Simulation summary

| formula | space group | functional | volume [Å³/atom] |
|---|---|---|---|
| Ag2Hg2SiS5 | C2 | r²SCAN | 23 |
| La2GaN3 | C2/c | r2SCAN+rVV10 | 15 |
| Y2Zr2N3 | C2/m | r²SCAN | 15 |
| RbLi2Sc3O6 | P63/mmc | r2SCAN+rVV10 | 11 |
| Pd2Cu3Hg2 | I4mm | r²SCAN | 15 |
| Ba6RuPo2 | Fm-3m | r2SCAN+rVV10 | 40 |
| BiSbS3 | Pnma | HSE06+D3 | 23 |
| RbLa2ThSb2Te2 | R-3m | r2SCAN+rVV10 | 37 |
| Sc9Al | P-6m2 | r²SCAN | 24 |
| Rb3Er2SbS6 | C2/m | r²SCAN | 27 |
| KY2Zr3N6 | P-3m1 | r2SCAN+rVV10 | 14 |
| CaCuMg14O16 | Pmmm | r2SCAN+U+rVV10 | 10 |
| Al5Si18C20PN4 | Pm | HSEsol | 10 |
| Mn2TaAl | Fm-3m | r²SCAN | 14 |
| Hf3AgC2 | P63/mmc | r²SCAN | 15 |
| Ni3Cu | R-3m | r²SCAN | 11 |